Crystal	System	Method	Remark	Result
amorphous SiO2 with a surface OH density of 4.1 nm⁻²	C atom (in C11H24N3Zr; bonded to H, 2 C and Zr; one of 5 alike) of reacted ZrCp(NMe2)3 (turned into C11H24N3Zr (with H from the slab, on O)), surface coverage 0.69 nm⁻²	HSE06 ΔSCF on r2SCAN+rVV10 geometries	not checked against measurements; one small patch, and a learned potential made the glass; the surface is metastable, as it has a lower form; other products may be lower	C 1s CLS vs. gaseous ZrCp(NMe2)3 (C bonded to H, 2 C and Zr) -0.11 eV
(001) facet of monoclinic-phase HfO2, fluorinated to 7.6 bridging F per nm²	C atom (bonded to 2 H, O and C) of intact adsorbed EtOH, surface coverage 0.95 nm⁻²	r2SCAN ΔSCF on r2SCAN+rVV10 geometries	not checked against measurements; one of several forms of this termination; the surface is metastable, as it has a lower form	core-level C 1s binding-energy shift relative to C bonded to 2 H, O and C in gaseous EtOH 0.05 eV; initial-state part of the C 1s shift (relative to C bonded to 2 H, O and C in gaseous EtOH) 1.30 eV; final-state (screening) part of the C 1s shift (relative to C bonded to 2 H, O and C in gaseous EtOH) -1.25 eV